Relaxed structures from a DFT study of an O vacancy near the interface of monoclinic ZrO2(001) on amorphous SiO2

They can include metastable forms and reference structures, such as a clean host or a free molecule. Learned potentials proposed many of the starting structures, and made any amorphous part.

A periodic cell (O177Si39Zr50, charge +1, net moment 1 μB), relaxed in r2SCAN:
266
Lattice="11.5549 0 0 0.1303 11.6515 0 0 0 26.6745" pbc="T T T"
O 10.88 1.609 0.128
O 0.499 4.132 0.131
O 1.127 6.826 0.127
O 7.994 8.87 0.093
O 2.878 8.656 0.186
O 6.355 4.151 0.261
O 7.459 0.31 0.64
O 9.76 5.397 0.565
O 0.57 9.421 0.608
Zr 5.699 11.477 0.743
O 5.457 7.037 0.834
Zr 3.527 6.79 1.02
Zr 10.052 9.063 0.979
Zr 7.94 4.532 1.254
Zr 9.205 0.77 1.403
Zr 0.894 2.267 1.374
Zr 4.969 3.279 1.421
Zr 0.138 5.657 1.607
Zr 2.446 10.165 1.631
Zr 6.877 8.009 1.687
O 8.492 2.712 1.794
O 3.72 4.857 1.768
O 1.3 0.332 1.877
O 5.975 9.794 1.926
O 10.751 7.442 2.033
O 5.575 1.511 2.413
O 10.217 10.769 2.389
O 7.817 6.208 2.493
O 0.89 3.886 2.619
O 3.354 8.46 2.643
O 8.697 8.725 2.732
O 4 11.089 2.706
O 10.921 1.746 2.79
O 6.415 4.025 2.832
O 1.829 6.322 2.764
O 3.341 2.723 2.996
O 10.379 5.169 3.238
O 8.217 0.552 3.279
O 1.273 9.807 3.327
O 5.952 7.635 3.543
Zr 0.235 0.004 3.723
Zr 2.665 4.606 3.715
Zr 7.24 2.287 3.753
Zr 9.59 7.039 3.761
Zr 4.92 9.428 3.793
Zr 4.007 1.08 4.023
Zr 8.761 10.379 4.12
Zr 10.948 3.4 4.2
Zr 6.397 5.734 4.217
Zr 1.831 7.99 4.181
O 1.985 0.719 4.486
O 4.392 5.333 4.502
O 6.749 10.097 4.505
O 8.952 3.038 4.559
O 11.357 7.579 4.606
O 5.907 1.334 5.058
O 1.323 3.662 5.136
O 10.636 10.641 5.076
O 8.296 5.986 5.16
O 3.706 8.311 5.214
O 11.28 1.479 5.391
O 6.691 3.806 5.424
O 2.119 6.114 5.427
O 9.061 8.456 5.41
O 4.438 10.82 5.362
O 3.624 2.181 5.83
O 8.358 11.441 5.935
O 10.586 4.449 5.992
O 1.395 9.059 5.951
O 6.012 6.647 6.087
Zr 1.627 1.746 6.347
Zr 8.56 4.087 6.422
Zr 3.973 6.397 6.439
Zr 10.966 8.678 6.405
Zr 6.356 11.05 6.351
Zr 9.993 0.418 6.757
Zr 5.366 2.777 6.751
Zr 0.795 5.103 6.832
Zr 7.775 7.407 6.84
Zr 3.156 9.731 6.798
O 2.23 11.561 7.116
O 9.088 2.269 7.203
O 4.448 4.583 7.212
O 6.809 9.204 7.154
O 11.448 6.916 7.297
O 6.253 1.067 7.693
O 10.976 10.364 7.683
O 1.665 3.387 7.758
O 8.645 5.704 7.825
O 4.042 8.016 7.823
O 0.127 1.283 8.009
O 7.089 3.642 8.049
O 4.848 10.592 7.981
O 2.484 5.951 8.087
O 9.45 8.246 8.088
O 4.261 2.423 8.542
O 2.017 9.366 8.544
O 8.873 0.07 8.55
O 11.232 4.738 8.669
O 6.715 7.088 8.733
Zr 7.99 1.889 8.976
Zr 3.358 4.241 9.049
Zr 5.726 8.88 9.021
Zr 1.118 11.203 8.959
Zr 10.324 6.567 9.153
Zr 4.737 0.604 9.34
Zr 0.165 2.919 9.434
Zr 9.46 9.914 9.41
Zr 7.162 5.254 9.501
Zr 2.521 7.619 9.518
O 2.741 0.219 9.757
O 7.468 9.587 9.804
O 5.149 4.913 9.934
O 9.728 2.422 9.958
O 0.547 7.148 9.993
O 6.636 0.852 10.307
O 11.341 10.216 10.257
O 2.034 3.204 10.368
O 9.03 5.428 10.471
O 4.455 7.808 10.461
O 0.48 0.996 10.621
O 7.414 3.318 10.598
O 5.2 10.315 10.588
O 2.87 5.644 10.7
O 9.781 7.976 10.808
O 4.351 1.663 11.113
O 2.123 8.941 11.163
O 9.037 11.063 11.19
O 11.341 3.914 11.324
Zr 2.332 1.228 11.622
O 6.759 6.182 11.591
Zr 9.292 3.653 11.679
Zr 4.75 5.971 11.718
Zr 7.126 10.544 11.696
Zr 0.113 8.328 11.792
Zr 6.18 2.223 11.852
Zr 10.827 11.649 11.909
Zr 3.875 9.558 11.975
Zr 1.565 4.644 12.11
O 3.069 11.255 12.432
Zr 8.479 7.087 12.484
O 7.599 8.835 12.468
O 5.042 3.897 12.55
O 1.48 6.941 12.625
O 11.063 9.924 12.761
O 9.705 1.681 12.899
O 2.578 2.931 12.94
O 7.271 0.69 12.955
O 7.665 3.102 13.13
O 4.009 7.804 13.099
O 0.709 0.658 13.23
O 9.443 4.976 13.177
O 5.505 10.625 13.171
O 10.571 7.127 13.293
O 3.308 5.47 13.357
Si 4.046 3.138 13.611
O 4.817 1.629 13.666
Si 8.303 1.729 13.729
O 0.481 4.841 13.733
Si 2.72 6.959 13.665
Si 10.672 5.629 14.032
Si 5.061 0.084 14.307
O 1.579 9.908 14.321
O 8.131 6.966 14.465
Si 0.826 11.382 14.545
O 3.996 3.614 15.105
O 2.247 7.478 15.131
O 10.848 11.134 15.069
O 3.918 11.228 15.117
O 8.243 1.687 15.35
O 6.155 0.267 15.468
O 9.058 9.171 15.535
O 10.474 5.401 15.625
Si 1.613 8.897 15.606
O 1.48 0.365 15.833
Si 8.33 7.739 15.857
Si 10.396 9.906 16.04
O 11.632 8.829 16.111
Si 6.93 1.4 16.308
Si 2.928 11.224 16.373
O 6.055 2.764 16.518
Si 4.675 3.631 16.555
O 6.892 7.916 16.554
O 2.559 9.661 16.695
O 4.852 5.193 16.908
O 9.201 7.024 17.053
Si 10.379 5.924 17.151
O 3.555 2.989 17.512
O 10.107 10.53 17.485
O 3.42 0.326 17.648
O 0.243 6.581 17.576
O 7.25 0.773 17.759
O 4.665 7.747 17.767
Si 6.176 8.361 17.917
O 6.414 9.952 18.006
Si 4.268 6.19 18.052
O 2.685 6.021 18.247
O 10.101 4.811 18.338
Si 3.106 1.736 18.4
O 1.525 1.794 18.7
Si 1.246 6.442 18.834
Si 7.092 11.191 18.796
Si 10.096 10.824 19.062
O 10.76 0.555 19.335
O 6.723 7.731 19.327
O 5.022 5.713 19.399
Si 0.967 9.401 19.404
O 8.53 10.866 19.499
O 1.36 7.845 19.625
O 4.021 1.814 19.717
Si 0.369 1.564 19.812
Si 10.796 4.498 19.802
O 0.626 5.346 19.851
O 10.949 9.67 19.852
O 5.986 11.538 19.915
O 11.171 2.955 20.057
Si 6.199 6.469 20.195
O 2.026 10.254 20.305
O 7.427 5.466 20.454
Si 4.864 0.866 20.711
O 1.143 0.982 21.141
O 9.843 4.875 21.064
Si 2.254 11.364 21.445
O 3.704 0.074 21.553
O 5.873 1.762 21.585
O 5.536 6.848 21.641
Si 8.369 5.021 21.687
O 5.233 4.216 22.109
O 7.765 3.616 22.309
Si 6.255 3.02 22.501
Si 5.066 5.717 22.701
O 8.329 6.199 22.831
O 1.786 10.686 22.855
O 3.569 5.861 23.233
O 5.996 2.461 24.019
O 6.029 5.799 24.008
O 10.861 10.207 23.952
Si 7.409 6.603 24.119
Si 0.894 10.323 24.106
O 1.619 4.853 24.449
O 7.08 8.167 24.353
O 9.91 0.851 24.492
O 3.571 1.191 24.475
O 8.248 10.419 24.494
O 0.082 2.802 24.556
Si 3.175 5.167 24.647
O 10.667 5.298 24.829
O 1.374 8.966 24.81
Si 9.704 10.938 24.844
Si 4.681 2.34 24.94
O 3.953 3.77 24.954
O 0.992 0.202 25.059
Si 11.213 1.429 25.226
Si 0.335 4.296 25.183
O 8.198 6.081 25.446
Si 7.275 9.427 25.36
Si 2.608 0.729 25.695
Si 9.778 6.229 25.815
O 5.976 10.251 25.829
O 3.492 6.133 25.858
O 10.255 7.746 26.002
Si 1.363 8.354 26.324
O 9.951 10.822 26.442
O 5.004 1.846 26.48
O 2.135 2.022 26.503
O 3.375 11.264 26.645

A periodic cell (O177Si39Zr50), relaxed in r2SCAN:
266
Lattice="11.5549 0 0 0.1303 11.6515 0 0 0 26.6745" pbc="T T T"
O 10.868 1.634 0.144
O 0.503 4.145 0.139
O 1.126 6.835 0.135
O 7.99 8.875 0.094
O 2.874 8.666 0.19
O 6.344 4.16 0.258
O 7.455 0.312 0.644
O 9.755 5.4 0.567
O 0.564 9.425 0.62
Zr 5.695 11.482 0.73
O 5.448 7.038 0.847
Zr 3.515 6.796 1.023
Zr 10.044 9.07 0.981
Zr 7.93 4.539 1.249
Zr 9.203 0.776 1.406
Zr 0.893 2.277 1.385
Zr 4.957 3.282 1.411
Zr 0.13 5.664 1.611
Zr 2.44 10.174 1.634
Zr 6.87 8.018 1.686
O 8.476 2.719 1.793
O 3.706 4.859 1.765
O 1.286 0.335 1.879
O 5.963 9.8 1.923
O 10.742 7.447 2.035
O 5.564 1.52 2.41
O 10.214 10.774 2.397
O 7.812 6.213 2.491
O 0.881 3.897 2.628
O 3.348 8.464 2.646
O 8.689 8.731 2.733
O 3.989 11.094 2.714
O 10.907 1.754 2.794
O 6.401 4.034 2.826
O 1.824 6.329 2.765
O 3.33 2.727 2.998
O 10.373 5.176 3.243
O 8.212 0.56 3.283
O 1.272 9.815 3.336
O 5.952 7.644 3.547
Zr 0.226 0.011 3.724
Zr 7.229 2.295 3.746
Zr 2.658 4.612 3.716
Zr 9.582 7.045 3.761
Zr 4.913 9.434 3.793
Zr 4 1.086 4.023
Zr 8.756 10.386 4.12
Zr 10.942 3.404 4.203
Zr 6.391 5.74 4.213
Zr 1.825 7.996 4.182
O 1.979 0.726 4.486
O 4.385 5.342 4.496
O 6.743 10.106 4.502
O 8.943 3.046 4.555
O 11.35 7.585 4.605
O 5.903 1.337 5.057
O 1.319 3.664 5.14
O 10.632 10.641 5.08
O 8.289 5.988 5.158
O 3.702 8.314 5.216
O 11.273 1.481 5.394
O 6.682 3.81 5.418
O 2.112 6.116 5.424
O 9.053 8.459 5.41
O 4.433 10.822 5.365
O 3.62 2.179 5.833
O 8.353 11.439 5.937
O 10.58 4.447 5.995
O 1.391 9.054 5.959
O 6.006 6.647 6.087
Zr 1.622 1.745 6.348
Zr 8.553 4.088 6.418
Zr 3.966 6.4 6.437
Zr 10.959 8.679 6.406
Zr 6.35 11.051 6.351
Zr 5.362 2.778 6.749
Zr 9.989 0.416 6.759
Zr 0.791 5.103 6.833
Zr 7.769 7.409 6.84
Zr 3.151 9.732 6.801
O 2.22 11.559 7.112
O 9.079 2.267 7.196
O 4.439 4.582 7.202
O 6.801 9.206 7.151
O 11.438 6.913 7.291
O 6.248 1.066 7.691
O 10.972 10.363 7.685
O 1.663 3.385 7.758
O 8.64 5.704 7.818
O 4.038 8.015 7.824
O 0.121 1.281 8.009
O 7.083 3.643 8.041
O 4.842 10.591 7.983
O 2.477 5.952 8.08
O 9.444 8.248 8.087
O 8.869 0.068 8.55
O 4.264 2.426 8.542
O 2.018 9.37 8.549
O 11.234 4.737 8.668
O 6.715 7.091 8.731
Zr 7.983 1.888 8.972
Zr 3.355 4.243 9.043
Zr 5.722 8.882 9.024
Zr 1.112 11.204 8.963
Zr 10.319 6.566 9.153
Zr 4.729 0.605 9.342
Zr 0.162 2.917 9.434
Zr 9.458 9.913 9.417
Zr 7.163 5.254 9.497
Zr 2.518 7.619 9.521
O 2.732 0.234 9.745
O 7.463 9.587 9.804
O 9.723 2.42 9.945
O 5.149 4.92 9.917
O 0.542 7.149 9.985
O 6.633 0.849 10.302
O 11.34 10.217 10.257
O 2.033 3.202 10.365
O 9.033 5.416 10.454
O 4.455 7.809 10.459
O 0.472 0.996 10.628
O 7.41 3.317 10.589
O 5.194 10.312 10.591
O 2.872 5.64 10.685
O 9.78 7.97 10.806
O 4.346 1.657 11.111
O 2.122 8.929 11.167
O 9.033 11.06 11.19
O 11.337 3.903 11.317
Zr 2.324 1.227 11.629
O 6.763 6.178 11.583
Zr 9.286 3.644 11.672
Zr 4.752 5.966 11.708
Zr 7.12 10.542 11.702
Zr 6.178 2.216 11.85
Zr 0.109 8.313 11.798
Zr 10.826 11.641 11.923
Zr 3.875 9.547 11.984
Zr 1.563 4.635 12.103
O 3.058 11.245 12.402
O 5.047 3.906 12.522
Zr 8.473 7.084 12.505
O 7.584 8.832 12.47
O 1.481 6.907 12.597
O 11.034 9.903 12.748
O 7.275 0.683 12.949
O 9.704 1.679 12.893
O 2.587 2.926 12.941
O 7.665 3.095 13.122
O 4.003 7.778 13.089
O 0.707 0.629 13.243
O 9.438 4.972 13.157
O 5.488 10.637 13.176
O 3.306 5.446 13.337
O 10.572 7.11 13.296
O 4.853 1.66 13.648
Si 4.059 3.16 13.604
Si 8.303 1.723 13.73
O 0.476 4.822 13.721
Si 2.712 6.931 13.652
Si 10.666 5.606 14.031
Si 5.058 0.113 14.307
O 1.567 9.869 14.283
O 8.12 6.949 14.466
Si 0.814 11.338 14.557
O 4.031 3.644 15.093
O 2.218 7.427 15.105
O 10.83 11.1 15.058
O 3.869 11.362 15.081
O 8.244 1.679 15.346
O 6.16 0.261 15.463
O 9.103 9.115 15.527
O 10.441 5.345 15.609
Si 1.641 8.872 15.591
O 1.439 0.285 15.871
Si 8.347 7.712 15.871
O 0.115 8.832 16.119
Si 10.412 9.887 16.076
Si 6.933 1.39 16.315
Si 2.93 11.196 16.381
O 6.068 2.762 16.506
Si 4.686 3.627 16.559
O 6.91 7.912 16.56
O 2.724 9.59 16.56
O 4.862 5.182 16.937
Si 10.39 5.872 17.145
O 9.201 6.964 17.052
O 3.559 2.957 17.478
O 0.266 6.511 17.506
O 10.039 10.513 17.492
O 3.444 0.3 17.642
O 7.245 0.77 17.763
O 4.687 7.737 17.773
Si 6.191 8.36 17.924
O 6.435 9.947 18.012
Si 4.262 6.191 18.07
O 2.684 6.023 18.249
O 10.115 4.769 18.34
Si 3.109 1.712 18.385
O 1.531 1.791 18.666
Si 1.237 6.508 18.811
Si 7.117 11.184 18.812
Si 10.131 10.829 19.081
Si 1.05 9.568 19.238
O 10.689 0.643 19.283
O 6.742 7.725 19.332
O 5.019 5.718 19.421
O 1.32 7.924 19.511
O 8.544 10.879 19.518
O 4.035 1.81 19.694
Si 0.373 1.544 19.779
Si 10.837 4.5 19.806
O 0.618 5.411 19.846
O 10.997 9.75 19.907
O 5.992 11.53 19.918
O 11.262 2.976 20.087
Si 6.208 6.47 20.199
O 7.43 5.459 20.459
O 2.094 10.107 20.465
Si 4.868 0.865 20.702
O 1.148 0.919 21.087
O 9.852 4.855 21.061
Si 2.279 11.324 21.45
O 3.721 0.111 21.577
O 5.89 1.776 21.557
Si 8.384 5.013 21.681
O 5.559 6.854 21.653
O 5.235 4.221 22.114
O 7.77 3.619 22.32
Si 6.259 3.02 22.488
Si 5.075 5.722 22.701
O 8.342 6.193 22.832
O 1.839 10.787 22.944
O 3.579 5.867 23.239
O 5.987 2.454 24.006
O 6.035 5.802 24.014
O 10.866 10.229 23.965
Si 7.418 6.601 24.11
Si 0.9 10.342 24.116
O 7.093 8.168 24.35
O 9.899 0.87 24.512
O 3.555 1.207 24.487
O 1.629 4.857 24.459
O 8.25 10.428 24.501
O 0.086 2.81 24.573
Si 3.185 5.174 24.651
O 10.675 5.308 24.836
O 1.361 8.976 24.819
Si 9.704 10.952 24.849
Si 4.679 2.344 24.935
O 3.963 3.78 24.974
O 0.974 0.224 25.116
Si 11.207 1.441 25.244
Si 0.342 4.305 25.19
O 8.199 6.083 25.447
Si 7.277 9.429 25.355
Si 2.597 0.744 25.708
Si 9.777 6.233 25.817
O 5.975 10.25 25.824
O 3.493 6.146 25.861
O 10.252 7.751 26.01
Si 1.357 8.364 26.328
O 5.017 1.847 26.475
O 2.156 2.04 26.536
O 9.947 10.833 26.451
O 3.373 11.276 26.654

A periodic cell (O177Si39Zr50, charge +1, net moment 1 μB), relaxed in r2SCAN:
266
Lattice="11.5549 0 0 0.1303 11.6515 0 0 0 26.6745" pbc="T T T"
O 10.882 1.62 0.141
O 0.507 4.137 0.138
O 1.13 6.828 0.131
O 7.998 8.87 0.093
O 2.882 8.66 0.19
O 6.356 4.153 0.263
O 7.466 0.31 0.64
O 9.761 5.399 0.566
O 0.572 9.422 0.614
Zr 5.707 11.477 0.738
O 5.459 7.037 0.837
Zr 3.529 6.792 1.024
Zr 10.053 9.065 0.982
Zr 7.941 4.534 1.256
Zr 9.21 0.775 1.409
Zr 0.903 2.271 1.386
Zr 4.968 3.28 1.42
Zr 0.138 5.66 1.612
Zr 2.449 10.168 1.635
Zr 6.877 8.012 1.689
O 8.493 2.714 1.798
O 3.72 4.858 1.77
O 1.301 0.333 1.88
O 5.973 9.797 1.924
O 10.751 7.444 2.035
O 5.574 1.513 2.413
O 10.218 10.771 2.392
O 7.817 6.21 2.494
O 0.888 3.891 2.626
O 3.354 8.46 2.646
O 8.697 8.727 2.733
O 3.998 11.088 2.714
O 10.924 1.748 2.797
O 6.413 4.027 2.832
O 1.83 6.324 2.768
O 3.333 2.72 2.992
O 10.377 5.171 3.24
O 8.218 0.555 3.282
O 1.275 9.808 3.33
O 5.953 7.638 3.544
Zr 0.235 0.004 3.727
Zr 2.664 4.607 3.72
Zr 7.238 2.289 3.755
Zr 9.589 7.041 3.763
Zr 4.92 9.429 3.796
Zr 4.006 1.082 4.024
Zr 8.761 10.381 4.123
Zr 10.947 3.402 4.205
Zr 6.396 5.736 4.217
Zr 1.831 7.991 4.185
O 1.985 0.719 4.49
O 4.391 5.333 4.504
O 6.749 10.1 4.505
O 8.951 3.04 4.56
O 11.356 7.579 4.609
O 5.905 1.335 5.059
O 1.323 3.663 5.14
O 10.635 10.642 5.079
O 8.294 5.987 5.16
O 3.706 8.312 5.217
O 11.28 1.48 5.395
O 6.689 3.807 5.424
O 2.119 6.115 5.431
O 9.061 8.457 5.411
O 4.438 10.821 5.365
O 3.623 2.185 5.829
O 8.357 11.44 5.937
O 10.585 4.45 5.995
O 1.395 9.06 5.954
O 6.01 6.648 6.087
Zr 1.626 1.746 6.351
Zr 8.558 4.088 6.423
Zr 3.972 6.397 6.443
Zr 10.966 8.678 6.407
Zr 6.355 11.05 6.352
Zr 9.993 0.419 6.76
Zr 5.363 2.779 6.753
Zr 0.794 5.103 6.836
Zr 7.774 7.407 6.841
Zr 3.155 9.731 6.801
O 2.23 11.562 7.12
O 9.084 2.268 7.202
O 4.448 4.584 7.218
O 6.805 9.204 7.153
O 11.449 6.917 7.301
O 6.25 1.068 7.693
O 10.975 10.364 7.686
O 1.664 3.387 7.761
O 8.642 5.705 7.821
O 4.04 8.016 7.825
O 0.126 1.283 8.011
O 7.086 3.643 8.049
O 4.847 10.592 7.983
O 2.483 5.95 8.093
O 9.449 8.246 8.089
O 4.257 2.422 8.542
O 2.016 9.365 8.548
O 8.872 0.07 8.551
O 11.232 4.738 8.669
O 6.712 7.087 8.733
Zr 7.986 1.887 8.975
Zr 5.723 8.88 9.022
Zr 1.116 11.203 8.961
Zr 3.357 4.24 9.054
Zr 10.323 6.566 9.155
Zr 4.733 0.603 9.341
Zr 0.165 2.919 9.436
Zr 9.46 9.914 9.412
Zr 7.157 5.253 9.5
Zr 2.519 7.619 9.523
O 2.739 0.215 9.761
O 7.466 9.589 9.8
O 5.146 4.908 9.942
O 9.725 2.423 9.953
O 0.545 7.143 10.002
O 6.631 0.85 10.306
O 11.341 10.214 10.261
O 2.032 3.204 10.372
O 9.026 5.423 10.458
O 4.454 7.805 10.462
O 0.477 0.995 10.622
O 7.409 3.314 10.597
O 5.196 10.313 10.586
O 2.868 5.645 10.708
O 9.779 7.973 10.811
O 4.347 1.663 11.114
O 2.123 8.938 11.168
O 9.037 11.063 11.19
O 11.338 3.915 11.324
Zr 2.33 1.224 11.626
O 6.758 6.18 11.596
Zr 9.287 3.651 11.67
Zr 4.748 5.968 11.726
Zr 7.122 10.548 11.691
Zr 0.115 8.325 11.8
Zr 6.176 2.223 11.854
Zr 10.828 11.645 11.911
Zr 3.877 9.554 11.978
Zr 1.562 4.645 12.117
O 3.072 11.253 12.439
Zr 8.478 7.096 12.482
O 7.593 8.84 12.462
O 5.036 3.886 12.564
O 1.482 6.947 12.647
O 11.063 9.921 12.768
O 9.706 1.68 12.894
O 2.568 2.929 12.943
O 7.269 0.694 12.95
O 7.665 3.104 13.125
O 4.019 7.797 13.097
O 0.712 0.653 13.225
O 9.422 4.992 13.152
O 5.509 10.62 13.166
O 10.571 7.126 13.292
O 3.306 5.468 13.367
Si 4.036 3.123 13.618
O 4.791 1.608 13.674
Si 8.303 1.731 13.723
O 0.465 4.84 13.732
Si 2.729 6.961 13.677
Si 10.652 5.623 14.021
Si 5.054 0.064 14.313
O 1.591 9.905 14.333
O 8.155 7.009 14.469
Si 0.846 11.384 14.545
O 3.979 3.599 15.113
O 2.282 7.489 15.148
O 3.945 11.144 15.137
O 10.876 11.132 15.085
O 8.246 1.692 15.343
O 6.158 0.272 15.46
O 10.411 5.356 15.601
Si 1.612 8.893 15.622
O 9.047 9.216 15.608
O 1.524 0.393 15.805
Si 8.344 7.759 15.874
O 11.622 8.788 16.084
Si 10.427 9.907 16.064
Si 6.932 1.404 16.298
Si 2.935 11.215 16.38
O 6.053 2.764 16.513
Si 4.672 3.63 16.556
O 6.899 7.9 16.565
O 2.491 9.684 16.747
O 4.857 5.195 16.894
Si 10.369 5.893 17.123
O 9.223 7.027 17.053
O 3.558 3 17.529
O 0.268 6.501 17.487
O 10.259 10.541 17.522
O 3.455 0.333 17.633
O 7.266 0.775 17.744
O 4.666 7.749 17.76
Si 6.176 8.364 17.916
Si 4.275 6.189 18.04
O 6.418 9.954 17.99
O 2.696 6.005 18.24
O 10.089 4.8 18.328
Si 3.122 1.729 18.4
O 1.54 1.75 18.702
Si 1.242 6.445 18.767
Si 7.114 11.189 18.773
Si 10.14 10.791 19.097
O 6.719 7.742 19.332
O 5.032 5.712 19.386
O 1.359 7.907 19.433
O 10.807 0.497 19.463
O 8.554 10.854 19.456
O 4.04 1.808 19.715
Si 0.404 1.558 19.843
Si 10.8 4.502 19.785
O 0.6 5.402 19.833
O 10.859 9.573 19.896
O 6.024 11.541 19.905
O 11.206 2.962 20.025
Si 6.202 6.471 20.19
O 7.432 5.471 20.448
Si 0.763 9.051 20.403
O 1.871 10.269 20.366
Si 4.885 0.851 20.697
O 9.845 4.856 21.054
O 1.21 1.049 21.184
O 3.728 0.021 21.507
Si 2.263 11.387 21.472
O 5.871 1.748 21.595
O 5.534 6.843 21.635
Si 8.373 5.014 21.679
O 5.233 4.21 22.105
O 7.764 3.611 22.299
Si 6.255 3.014 22.499
Si 5.071 5.712 22.697
O 8.339 6.193 22.824
O 1.839 10.745 22.914
O 3.575 5.86 23.234
O 10.878 10.229 23.947
O 6 2.463 24.02
O 6.038 5.796 24
Si 7.419 6.6 24.112
Si 0.909 10.34 24.127
O 7.091 8.165 24.347
O 9.91 0.862 24.504
O 3.57 1.2 24.479
O 1.628 4.854 24.454
O 8.262 10.414 24.492
O 0.09 2.806 24.566
Si 3.183 5.171 24.652
O 10.676 5.302 24.832
O 1.377 8.973 24.817
Si 9.712 10.945 24.846
Si 4.686 2.345 24.943
O 3.963 3.776 24.962
O 0.991 0.213 25.091
Si 11.213 1.438 25.24
Si 0.344 4.301 25.19
O 8.205 6.08 25.44
Si 7.284 9.425 25.356
Si 2.615 0.739 25.707
Si 9.783 6.23 25.816
O 5.986 10.252 25.822
O 3.498 6.143 25.858
O 10.258 7.748 26.004
Si 1.367 8.357 26.331
O 9.96 10.824 26.443
O 5.013 1.846 26.48
O 2.152 2.033 26.52
O 3.383 11.268 26.65
